Simulation summary

DFT-PBEsol predicts that ordered Sn0.1Si0.4Ge0.5 [I-4m2] (+2% strain along the [001] axis, no transverse cell relaxation) has an energy difference ΔE with respect to the unstrained lattice of 3.262 meV per atom and a σ (uniaxial, tension positive) of 2.432 GPa. PET-OMat-S (machine-learned potential) gives Al4SbPAs2 [Pm] (-1% biaxial strain in the (001) plane) an energy difference ΔE with respect to the unstrained lattice of 2.181 meV per atom and an average in-plane normal stress (+ tensile, − compressive) of -1.443 GPa. PET-OMat-S (machine-learned potential) predicts that BiCoS3 [P4mm] (-2% uniaxial strain along [001]) (remark: doubtful: it relaxed to a cell whose proportions differ from the given one's by over 8%) has an energy difference ΔE with respect to the unstrained lattice of 0.866 meV per atom and a σ (uniaxial, tension positive) of -0.736 GPa. SevenNet-0 (machine-learned potential) gives PtPdSi2 [Pmn21] (+2.4% uniaxial strain along [100], other dimensions held) an energy difference ΔE with respect to the unstrained lattice of 4.178 meV per atom and a σ (uniaxial, tension positive) of 3.639 GPa.